Simulation summary

DFT-HSE06 predicts that the Sc-Al pair (Sc_Hf–Al_Hf) in ferroelectric orthorhombic hafnium oxide (charge -1, spin 1/2, about C1 symmetry, nucleus: Hf with 7 O at 2.03 to 2.29 Å, 2.29 Å from the atom with the most spin) (remark: this charge is never the stable one; the electron may be partly the host's own) has a spin density integrated over the atom's Voronoi cell of -0.007 electrons and a d contribution to the site's PAW-sphere spin magnetisation of -0.006 electrons.